DFT results

[DFT-r2SCAN] TiFeH2 (space group Cmmm), started as P2/m (remark: not the ground state): density of states N(E) averaged over approximately EF ± 0.2 eV = 0.569 states/eV per atom, DOS spin polarization near EF = -16.08 %, maximum local spin moment = 2.018 μB